Computed values

InGaAlN3 (#36), at 10 GPa by MACE-MPA-0 (machine-learned potential) -> volume 11.9 Å³ per atom
Co2Tc2O7 (I41/amd) by PBE+U -> volume 11.3 Å³ per atom
Ni6Al2BiSb (#25) by r2SCAN -> volume 14.6 Å³ per atom
HfZrO4 (Pc), at 2.5 GPa by PET-OMat-S (machine-learned potential) -> volume 11.7 Å³ per atom